{"formula": "Pd9 Sn1 Ta2", "sg": "P4/mmm", "xc": "DFT (r2SCAN)", "tin 5p occupation number per atom": 2.7, "centre of gravity of the occupied Sn 5p states with respect to the Fermi energy [eV]": -3.95}
{"formula": "B2 Ir5 La2", "sg": "R-3m", "xc": "DFT (r2SCAN)", "boron 2p occupation number per atom": 2.5, "centre of gravity of the occupied B 2p states with respect to the Fermi energy [eV]": -4.87}
{"formula": "C9H14BrN", "sg": "P2_1", "xc": "r2SCAN+rVV10", "carbon 2p occupation number per atom": 2.9, "DOS-weighted average of E − E_VBM over occupied C 2p states [eV]": -4.19, "hydrogen 1s occupation number per atom": 0.6, "DOS-weighted average of E − E_VBM over occupied H 1s states [eV]": -5.26, "nitrogen 2p occupation number per atom": 3.9, "DOS-weighted average of E − E_VBM over occupied N 2p states [eV]": -7.74}
{"formula": "As1 S3 Se1 Tl3", "sg": "P6_3", "xc": "r2SCAN+rVV10", "selenium 4p occupation number per atom": 4.4, "DOS-weighted average of E − E_VBM over occupied Se 4p states [eV]": -1.77, "sulfur 3p occupation number per atom": 4.5, "DOS-weighted average of E − E_VBM over occupied S 3p states [eV]": -2.03}